First-principles data

O vacancy holding one H in amorphous In-Nb oxide (In:Nb = 5:1), over 6 sampled electron-trap-capable sites, EC − EF = 0 eV; DD-PBE0 (remark: a learned potential made the glass; not checked against measurements; single trapped electrons weren't searched, and may be lower in hybrids); fraction of sites with stable charge state +1: 100 %
interstitial hydrogen in amorphous aluminum tin zinc oxide (Al:Sn:Zn = 1:2:4), over 12 sampled electron-trap-capable sites, EC − EF = 0 eV; hybrid DFT (HSE06) (remark: a learned potential made the glass; not checked against measurements); fraction of sites with stable charge state +1: 83 %; fraction of sites with stable charge state -1: 17 %